Simulation summary

[PBE] CaAl2Si2-type BaCd2As2 in P-3m1, (10-11) surface, 10.6 Å film: mean NN distance = 2.834 Å, vertical distance between the film's topmost and bottommost nuclei = 8.002 Å, shortest interatomic contact = 2.656 Å